Calculated properties

ordered Hf0.5Ti2.5C2 in C2/m / r²SCAN / average volume per atom 12.7 Å3/atom
pyrite-type PdN2 / r²SCAN / average volume per atom 10.6 Å3/atom